Simulation summary

NbOI₂-type NbOBr₂ monolayer, at -2% strain along the halogen-bridged axis with the other axis held, relaxed from a polar start / LDA (remark: not checked against measurements; it has no polar well) / lattice constant along the metal-oxygen chain axis: 3.814 Å / lattice constant along the halogen-bridged axis: 6.765 Å / thickness from atomic positions (z_max − z_min): 4.17 Å / metal dimerization (long minus short metal-metal distance across the halogen bridges): 0.885 Å / 2D stress along the metal-oxygen chain axis (positive if tensile): -0.05 N/m / 2D stress along the halogen-bridged axis (positive if tensile): -1.40 N/m